We ran SevenNet-l3i5 (machine-learned potential) on RhCu2In (P4/mmm) (+2.4% uniaxial strain along [001]) and found that its average volume per atom is 15.0 Å3/atom.
When Sr2SnGe2 (P2/m) is calculated with vdW-DF3-opt2, the average volume per atom is 27.6 Å3/atom.
We ran r²SCAN+SOC on ZnAgCu (I4mm) and found that its average volume per atom is 14.1 Å3/atom.
We ran SevenNet-l3i5 (machine-learned potential) on HfZr2 (P6/mmm) and found that its average volume per atom is 22.6 Å3/atom.